First-principles data

r²SCAN gives CaCuN in Cmcm a me* of 0.57 m0.

r²SCAN gives Na2PbRh2O6 in C2/m a me* of 0.75 m0.

r2SCAN+rVV10 gives rhombohedral RbBiSe₂ in R3̄m, no. 166 a me* of 0.22 m0.

r2SCAN+rVV10 gives rhombohedral GaGeS in R3̄m, no. 166 a me* of 0.17 m0.

r2SCAN+rVV10 gives monoclinic C₁₉H₁₃ClO in Pc, no. 7 a me* of 8.30 m0.

r²SCAN gives ErYO2(CN2) in P3m1 a me* of 0.76 m0.

r²SCAN gives monoclinic Na₂CeNpN₄ in P2/m, no. 10 a me* of 3.50 m0.

r²SCAN gives monoclinic Cs₂AgP₂O₇ in Cc, no. 9 a me* of 6.30 m0.

r2SCAN+U predicts that orthorhombic V₃O₂F₅ in Immm, no. 71 has a me* of 1.70 m0.

r2SCAN+rVV10 predicts that monoclinic C₁₀H₈I₂N₂O₂Pb in C2/c, no. 15 has a me* of 9.60 m0.

r2SCAN+U predicts that trigonal SrMnIrO₆ in P312, no. 149 has a me* of 7.00 m0.

r²SCAN predicts that KTP-type RbTiO(AsO₄) has a me* of 6.70 m0.

r²SCAN predicts that hexagonal MnMoN₂ in P6₃/mmc, no. 194 has a me* of 0.75 m0.

r²SCAN predicts that rhombohedral YSiO in R3̄m, no. 166 has a me* of 0.89 m0.

r²SCAN gives tetragonal Y₂Cu₂O₂TeS in P4mm, no. 99 a me* of 0.48 m0.

r²SCAN gives TlHgGaF6 in P312 a me* of 0.77 m0.

r2SCAN+rVV10 predicts that C5H7Cl2N5 in Pnma has a me* of 2.50 m0.

r2SCAN+rVV10 predicts that MgCdTe2 in Amm2 has a me* of 0.20 m0.

r²SCAN predicts that MgCdS2 in Cm has a me* of 0.25 m0.

r2SCAN+rVV10 gives triclinic C₁₄H₁₃F₂N₃O₂S in P1̄, no. 2 a me* of 3.20 m0.

r2SCAN+U predicts that orthorhombic KZnMoF₆ in Imma, no. 74 has a me* of 0.61 m0.

r2SCAN+rVV10 gives orthorhombic C₇H₆Cl₂OS in P2₁2₁2₁, no. 19 a me* of 3.00 m0.

r²SCAN predicts that monoclinic NaAlH₃BP₂O₁₀ in C2/c, no. 15 has a me* of 0.51 m0.

r2SCAN+U+rVV10 gives monoclinic CrF₃ in C2/m, no. 12 a me* of 4.60 m0.